Q: What does PET-OMat-S (machine-learned potential) give for kesterite-type CZTS (+3% biaxial strain in (001), no Poisson relaxation)?
A: The elastic strain energy is 15.48 meV per atom and the direction-averaged in-plane stress σip (positive for tension) is 3.802 GPa.

Q: What does DFT (LDA) give for Mg4GeBr4 in P-43m, cubic?
A: The calculated band-gap energy is 0.6 eV.

Q: What does PET-OMat-S (machine-learned potential) give for TaWO5 in Amm2, orthorhombic?
A: The volume is 14 Å³/atom.

Q: What does SevenNet-l3i5 (machine-learned potential) give for RbKGeF6 in P3m1?
A: The volume is 16 Å³/atom.

Task: estimate the SevenNet-0+D3(BJ) (machine-learned potential) result for Li2PbGeS4 in I-4, tetragonal.
Answer: formation energy per atom -0.9 eV per atom

Q: What does MACE-MPA-0 (machine-learned potential) give for Na3AsS4 (sodium thioarsenate) in P-42_1c, tetragonal (-1.2% (100) biaxial strain)?
A: The elastic strain energy is 0.961 meV per atom and the direction-averaged in-plane stress σip (positive for tension) is -0.575 GPa.

Q: What does DFT-PBE give for a nanosheet of WVS4 (in-plane εxx = εyy = -1.5%)?
A: The electronic density of states near the Fermi level (within about 0.2 eV) is 0.528 states/eV per atom, the elastic strain energy is 6.794 meV per atom and the mean in-plane 2D stress (positive = tensile) is -2.380 N/m.

Q: What does DFT-PBEsol give for CoNi7SiGe7 in Cm, monoclinic (+1.5% (100) biaxial strain)?
A: The calculated band-gap energy is 0.0 eV.